HfNb2Ge, (001) film, about 8 Å thick (on the ordered crystal's own axes) by vdW-DF-C09 => vacuum work function 3.92 eV
UCuBi2(1 0 0) slab (P4/nmm, No. 129), slab thickness = 6.8 Å by HSE06 hybrid DFT (remark: not the ground state) => vacuum work function 3.99 eV
HfZr2Rh3, (001)-oriented film, thickness ≈ 15 Å, indices referred to the ordered cell, Ni substituted for the outermost Rh by OFR2 => vacuum work function 3.47 eV
BaRuIrGe2 (I-4m2), (100) surface, 17.1 Å film by BLYP => vacuum work function 3.42 eV